DFT results

α-cristobalite SiO$_2$(101) with 4.9 single Si-OH groups per nm², reaction O-H* + Sb(OEt)3 → O-Sb(OEt)2* + EtOH (first ligand exchange), surface cell area 1.63 nm² by r²SCAN+rVV10 -> Bader atomic charge Q(H) of the reacting atom in the transition-state structure 0.65 e, Bader atomic charge Q(Sb) of the reacting atom in the transition-state structure 1.95 e
gas-phase reaction Nb(NtBu)H(NEt2)2 → Nb(NtBu)(NEt2) + HNEt2 by ωB97M-V//PBE0-D3(BJ) (remark: not checked against measurements; a ground state's spin is unsure) -> ΔrH(298 K) 310.0 kJ/mol, ΔG$_{rxn}$ at 298 K and 1 bar 247 kJ/mol, ΔG$_{rxn}$ at 500 K and 1 bar 203 kJ/mol, ΔG$_{rxn}$ at 700 K and 1 bar 161 kJ/mol